First-principles data

According to transition-state theory on HSE06-D3(BJ)//r2SCAN+rVV10, MoCl5 adsorbed on a full inhibitor layer of phenylphosphonic acid (bound by PhPO3H2 + OH* → PC6H6O3* + H2O; 3.4 per nm²) on amorphous SiO2 with 4.1 OH per nm² (1.45 nm² cell) (remark: not checked against measurements; one patch of a glass that a learned potential made; the slab has a lower form; with estimated vibrations) has a molecular desorption activation energy from the local Arrhenius slope at 400 °C of 0.61 eV, a log10 of the rate constant for non-dissociative desorption in s⁻¹ at 250 °C of 10.6, a log10 of the rate constant for non-dissociative desorption in s⁻¹ at 400 °C of 11.9 and a log10 of the rate constant for non-dissociative desorption in s⁻¹ at 550 °C of 12.8.

At the transition-state theory on r2SCAN+rVV10 level, butyl(dimethylamino)dimethylsilane adsorbed on clean W(110) surface (in-plane cell area 1.13 nm²) (remark: crowded by its periodic images) shows a molecular desorption activation energy from the local Arrhenius slope at 250 °C of 1.71 eV, a lg(A/s⁻¹) for desorption of the undissociated molecule, T = 250 °C of 20.3, a log10 of the rate constant for non-dissociative desorption in s⁻¹ at 150 °C of -0.1, a log10 of the rate constant for non-dissociative desorption in s⁻¹ at 250 °C of 3.9, a log10 of the rate constant for non-dissociative desorption in s⁻¹ at 350 °C of 6.5 and a log10 of the rate constant for non-dissociative desorption in s⁻¹ at 450 °C of 8.4.

According to transition-state theory on HSE06-D3(BJ)//r2SCAN+rVV10, hexafluoroacetylacetone (enol) adsorbed on a-Si3N4 slab terminated by NH2 (4.3 nm⁻²) and NH (4.3 nm⁻²) (in-plane cell area 1.16 nm²) (remark: not checked against measurements; one patch of a glass that a learned potential made; the slab has a lower form) has a molecular desorption activation energy from the local Arrhenius slope at 250 °C of 0.65 eV, a log10 of the rate constant for non-dissociative desorption in s⁻¹ at 150 °C of 10.4, a log10 of the rate constant for non-dissociative desorption in s⁻¹ at 250 °C of 11.9 and a log10 of the rate constant for non-dissociative desorption in s⁻¹ at 350 °C of 12.8.

According to transition-state theory on rev-vdW-DF2//r2SCAN+rVV10, methylsilane adsorbed on a-Al2O3 (7.2 OH/nm²) (in-plane cell area 1.11 nm²) (remark: not checked against measurements; includes a surface proton's move; one patch of a glass that a learned potential made; the slab has a lower form) has a molecular desorption activation energy from the local Arrhenius slope at 250 °C of 0.32 eV, a log10 of the rate constant for non-dissociative desorption in s⁻¹ at 150 °C of 11.8, a log10 of the rate constant for non-dissociative desorption in s⁻¹ at 250 °C of 12.5 and a log10 of the rate constant for non-dissociative desorption in s⁻¹ at 350 °C of 13.0.

According to transition-state theory on rev-vdW-DF2//r2SCAN+rVV10, bis(ethylcyclopentadienyl)ruthenium adsorbed on a full inhibitor layer of (dimethylamino)trimethylsilane (bound by SiMe3(NMe2) + H* → SiC3H9* + C2H7N; 2.5 per nm²), less one molecule per cell, on amorphous HfO2 with 6.7 OH per nm² (1.19 nm² cell) (remark: not checked against measurements; one patch of a glass that a learned potential made; with estimated vibrations) has a molecular desorption activation energy from the local Arrhenius slope at 250 °C of 0.80 eV, a log10 of the rate constant for non-dissociative desorption in s⁻¹ at 150 °C of 8.7, a log10 of the rate constant for non-dissociative desorption in s⁻¹ at 250 °C of 10.6 and a log10 of the rate constant for non-dissociative desorption in s⁻¹ at 350 °C of 11.8.